compound  case  functional  remark  adsorbate Si–H bond length [Å]
SiH4 on Rh(211) precovered with C5HF6O2 (hfac) at 1.7 per nm²  1.78 nm² cell, hfac: hexafluoroacetylacetonate  rev-vdW-DF2  an adsorbed state may be short-lived; only a state on top of the layer, and a chemisorbed one may have been missed; it may split as it lands; the layer has a lower arrangement that the search missed  1.49